formula & space group & case & functional & nearest-neighbor Cr-Se distance (charge state +1) [Å] & chromium displacement from the lattice site in the +1 charge state [Å] \\
\hline
Mg1 Se2 Zn1 & P4̄m2 & Cr incorporated on the Zn sublattice, atomically ordered alloy & HSE & 2.43 & 0.13 \\